First-principles data

(V_O + H) near the interface of amorphous SiO₂ with overlying monoclinic HfO₂(001), 2.0 Å into the amorphous SiO2 from interface 1 by HISS (remark: one site in one model; a metastable level in HSE06; the passivant doesn't stay bonded at the defect; includes a wider rearrangement of the stack; the same calculation in HSE06 missed its lab check) -> trap energy above the monoclinic HfO₂ valence band, +3/+2 transition 5.63 eV, trap energy above the monoclinic HfO₂ valence band, +2/+1 transition 1.10 eV